Calculated properties

Calculations on MnIn2Cr2S6 (C2/m) (300 K) with r2SCAN yield a phonon frequency below which 50% of the heat is carried for a grain size of 100 nm of 56 cm-1 and a phonon frequency below which 90% of the heat is carried for a grain size of 100 nm of 159 cm-1. With r2SCAN, we obtain for CsH2AsO4 (Fdd2) (at 300 K) a phonon frequency below which 50% of the heat is carried for a grain size of 100 nm of 34 cm-1 and a phonon frequency below which 90% of the heat is carried for a grain size of 100 nm of 323 cm-1. Calculations on Ni2FePdO6 (R3) (300 K) with r²SCAN+U yield a phonon frequency below which 50% of the heat is carried for a grain size of 100 nm of 107 cm-1 and a phonon frequency below which 90% of the heat is carried for a grain size of 100 nm of 227 cm-1. With r²SCAN+U, we obtain for SrNiCoF6 (P-31c) (at 300 K) a phonon frequency below which 50% of the heat is carried for a grain size of 100 nm of 61 cm-1 and a phonon frequency below which 90% of the heat is carried for a grain size of 100 nm of 153 cm-1. Calculations on BaGa4Sb2O12 (I4/m) (600 K) with r2SCAN yield a phonon frequency below which 50% of the heat is carried for a grain size of 100 nm of 74 cm-1 and a phonon frequency below which 90% of the heat is carried for a grain size of 100 nm of 231 cm-1. Calculations on Ca2NbMoO6 (P2_1/c) (600 K) with r²SCAN+U yield a phonon frequency below which 50% of the heat is carried for a grain size of 100 nm of 89 cm-1 and a phonon frequency below which 90% of the heat is carried for a grain size of 100 nm of 298 cm-1. With r2SCAN, we obtain for LiCaMgSiN3 (C2/m) (300 K) a phonon frequency below which 50% of the heat is carried for a grain size of 100 nm of 129 cm-1 and a phonon frequency below which 90% of the heat is carried for a grain size of 100 nm of 376 cm-1. Calculations on ZrGeO4 (I4_1/amd) (600 K) with r2SCAN yield a phonon frequency below which 50% of the heat is carried for a grain size of 100 nm of 115 cm-1 and a phonon frequency below which 90% of the heat is carried for a grain size of 100 nm of 316 cm-1. With r²SCAN+rVV10, we obtain for ZnMnAl4Se8 (P-4) (at 600 K) a phonon frequency below which 50% of the heat is carried for a grain size of 100 nm of 47 cm-1 and a phonon frequency below which 90% of the heat is carried for a grain size of 100 nm of 105 cm-1. With r²SCAN+rVV10, we obtain for ZnIn2Te2Se2 (C2) (at 300 K) a phonon frequency below which 50% of the heat is carried for a grain size of 100 nm of 38 cm-1 and a phonon frequency below which 90% of the heat is carried for a grain size of 100 nm of 69 cm-1. Calculations on Hf(AsO4)F (C2/m) (600 K) with r2SCAN yield a phonon frequency below which 50% of the heat is carried for a grain size of 100 nm of 68 cm-1 and a phonon frequency below which 90% of the heat is carried for a grain size of 100 nm of 386 cm-1. Calculations on Ca2Bi2O2S3 (C2/m) (300 K) with r2SCAN yield a phonon frequency below which 50% of the heat is carried for a grain size of 100 nm of 58 cm-1 and a phonon frequency below which 90% of the heat is carried for a grain size of 100 nm of 223 cm-1. Calculations on ZnPdScO4 (C2/c) (at 600 K) with r2SCAN yield a phonon frequency below which 50% of the heat is carried for a grain size of 100 nm of 80 cm-1 and a phonon frequency below which 90% of the heat is carried for a grain size of 100 nm of 214 cm-1. Calculations on NdEr3S6 (P2_1/m) (600 K) with r2SCAN yield a phonon frequency below which 50% of the heat is carried for a grain size of 100 nm of 54 cm-1 and a phonon frequency below which 90% of the heat is carried for a grain size of 100 nm of 111 cm-1. Calculations on Sr2FeAsO6 (Fm-3m) (300 K) with r²SCAN+U yield a phonon frequency below which 50% of the heat is carried for a grain size of 100 nm of 127 cm-1 and a phonon frequency below which 90% of the heat is carried for a grain size of 100 nm of 288 cm-1. Calculations on M'-YbTaO4 (600 K) with r2SCAN yield a phonon frequency below which 50% of the heat is carried for a grain size of 100 nm of 82 cm-1 and a phonon frequency below which 90% of the heat is carried for a grain size of 100 nm of 467 cm-1. With r²SCAN+U, we obtain for BaMnTeO6 (P312) (300 K) a phonon frequency below which 50% of the heat is carried for a grain size of 100 nm of 90 cm-1 and a phonon frequency below which 90% of the heat is carried for a grain size of 100 nm of 305 cm-1. With r²SCAN+rVV10, we obtain for RbPrS2 (R-3m) (300 K) a phonon frequency below which 50% of the heat is carried for a grain size of 100 nm of 62 cm-1 and a phonon frequency below which 90% of the heat is carried for a grain size of 100 nm of 121 cm-1. Calculations on SrHI (P4/nmm) (300 K) with r²SCAN+rVV10 yield a phonon frequency below which 50% of the heat is carried for a grain size of 100 nm of 56 cm-1 and a phonon frequency below which 90% of the heat is carried for a grain size of 100 nm of 106 cm-1. Calculations on CaLaCoNbO6 (Pc) (600 K) with r²SCAN+U yield a phonon frequency below which 50% of the heat is carried for a grain size of 100 nm of 55 cm-1 and a phonon frequency below which 90% of the heat is carried for a grain size of 100 nm of 270 cm-1. Calculations on sigma-phase Nb2Al (600 K) with r2SCAN yield a phonon frequency below which 50% of the heat is carried for a grain size of 100 nm of 90 cm-1 and a phonon frequency below which 90% of the heat is carried for a grain size of 100 nm of 155 cm-1. Calculations on YMg2Cr3S8 (R-3m) (300 K) with r2SCAN yield a phonon frequency below which 50% of the heat is carried for a grain size of 100 nm of 80 cm-1 and a phonon frequency below which 90% of the heat is carried for a grain size of 100 nm of 220 cm-1. Calculations on BaMo2O4(PO4)2 (P2_1/c) (300 K) with r2SCAN yield a phonon frequency below which 50% of the heat is carried for a grain size of 100 nm of 68 cm-1 and a phonon frequency below which 90% of the heat is carried for a grain size of 100 nm of 286 cm-1. Calculations on Ca3Mn2Ge3O12 (I4_1/a) (300 K) with r²SCAN+U yield a phonon frequency below which 50% of the heat is carried for a grain size of 100 nm of 80 cm-1 and a phonon frequency below which 90% of the heat is carried for a grain size of 100 nm of 212 cm-1.